{"compound": "iridium nickel oxide (IrNiO₄)", "system": "(010)-oriented film, about 12 Å thick ({110} on the underlying tetragonal axes), with S for the outermost O", "method": "DFT (PBEsol)", "net magnetic moment μ [Bohr magnetons per atom]": 0.10}
{"compound": "ZrVO4", "space_group": "P2/c", "system": "neutral H interstitial, 24-atom cell", "method": "PBEsol+U", "net magnetic moment of the simulation cell (spin only) [μ_B]": 5, "maximum site-projected spin moment [μ_B]": 1.761}
{"compound": "rhombohedral europium oxide fluoride(0001) surface", "system": "6.4 Å film", "method": "DFT (r2SCAN)", "net magnetic moment μ [Bohr magnetons per atom]": 2.00}
{"compound": "Br₂IZr", "space_group": "Cmcm", "system": "Se-for-Br substitution (SeBr), 1 in 16", "method": "r2SCAN-L", "remark": "doubtful: it includes the strain energy of another functional's geometry", "substitution energy [eV]": 0.12}
{"compound": "LaRu2GeN", "space_group": "Cmcm", "method": "DFT (PBEsol)", "bulk modulus [GPa]": 178}
{"compound": "FeGeOS", "space_group": "P212121", "system": "(010) surface, 7.2 Å film", "method": "hybrid DFT (HSE06)", "remark": "doubtful", "ionization energy [eV]": 4.99}
{"compound": "Hf₃S₅Te", "space_group": "P31m", "system": "neutral Te-on-S antisite (TeS) (site 1 of 2), 27-atom cell", "method": "r2SCAN+D3(BJ)", "average displacement of first-nearest-neighbor atoms away from the defect site [angstrom]": 0.068, "largest displacement magnitude among host-lattice atoms [angstrom]": 0.108}
{"compound": "Zr-Ru-Ni compound Zr₅Ru₄Ni", "space_group": "P4/mmm", "system": "(110) facet, 9.1 Å film", "method": "DFT (LDA)", "work function φ [eV]": 3.89}
{"compound": "Ag4Al3", "space_group": "Immm", "method": "HISS", "average DOS within approximately ±0.4 eV of the Fermi level [states/eV per atom]": 0.218}
{"compound": "zirconium zinc nitride (Zr₃ZnN)", "space_group": "Cmcm", "system": "(110) facet, 12.7 Å film", "method": "r2SCAN+rVV10", "average DOS within approximately ±0.2 eV of the Fermi level [states/eV per atom]": 0.844}
{"compound": "CaCu₃Ge₂O₁₂Si₂", "space_group": "C2/m", "method": "GAM", "maximum site-projected spin moment [μ_B]": 0.545, "enthalpy of mixing ΔH_mix from the Im-3 end members CaCu₃Ge₄O₁₂ and CaCu₃Si₄O₁₂ [meV atom⁻¹]": 7.957}
{"compound": "Sr-Au-Ag compound SrAu₂Ag₂", "space_group": "I4/mmm", "system": "(100) facet, 8.3 Å film", "method": "rev-vdW-DF2", "remark": "doubtful: it includes the strain energy of another functional's geometry", "γ_surf [J m⁻²]": 0.98}
{"compound": "cesium gold sulfide (CsAu₃S₂)", "space_group": "P-3m1", "system": "P-for-S substitution (PS), 1 in 12", "method": "DFT (r2SCAN)", "substitution energy [eV]": 1.39}
{"compound": "MoSi3C4", "space_group": "Pmm2", "method": "DFT (LDA)", "average DOS within approximately ±0.4 eV of the Fermi level [states/eV per atom]": 0.305, "Voigt–Reuss–Hill shear modulus [GPa]": 120.4, "Hill-averaged Young's modulus [GPa]": 307.0, "Poisson's ratio (Hill)": 0.275}
{"compound": "PdZn7", "space_group": "Fm-3m", "system": "Co substituting for Pd, 1 in 4", "method": "DFT (LDA)", "remark": "doubtful: it includes the strain energy of another functional's geometry", "substitution energy [eV]": 0.81}
{"compound": "ordered GeS₀.₅Se₀.₅", "space_group": "Pmn2₁", "method": "MS2", "remark": "doubtful: it includes the strain energy of another functional's geometry", "formation energy per atom [eV/atom]": -0.22}